Calculated properties

| compound | symmetry | system | method | remark | result |
|---|---|---|---|---|---|
| Ag2HgGeS4 | I-42m, No. 121 | - | DFT (r2SCAN) | - | cell volume per atom 23.2 Å^3/atom |
| Ti2As | P4/nmm, No. 129 | - | DFT (r2SCAN) | - | cell volume per atom 15.9 Å^3/atom |
| Sc3Ru2Al | P4/mmm | - | hybrid DFT (HSE06) | - | E_form -0.74 eV/atom |
| Sc4PbGe3 | Cm, No. 8 | - | DFT (PBEsol) | - | cell volume per atom 20.1 Å^3/atom |
| GaAl2P2As | I-4m2 | +3% uniaxial strain along [110] | DFT (PBEsol) | - | cell volume per atom 21.4 Å^3/atom |
| GaAlSe3 | Cmc21 | - | DFT-LDA | - | cell volume per atom 22.0 Å^3/atom |
| Hf3Pb | Cmcm, No. 63 | - | SevenNet-0 (machine-learned potential) | doubtful | cell volume per atom 22.5 Å^3/atom |
| InLaPt2Al2 | P-3m1, No. 164 | - | DFT (PBEsol) | - | cell volume per atom 19.7 Å^3/atom |
| AlB5N6 | R3, No. 146 | - | PET-OMAD-S (machine-learned potential) | - | cell volume per atom 6.6 Å^3/atom |
| Mo3P | Pm-3n | - | DFT (PBEsol) | doubtful | mean density of states in a window of roughly ±0.2 eV centred on EF 0.545 states/eV per atom |
| Mg3HgSe2Te2 | R3m, No. 160 | - | PET-OMat-S+D3(BJ) (machine-learned potential) | - | cell volume per atom 29.8 Å^3/atom |
| Sc2Ni2Sn | Immm, No. 71 | - | PET-OMat-S (machine-learned potential) | - | B0 105 GPa |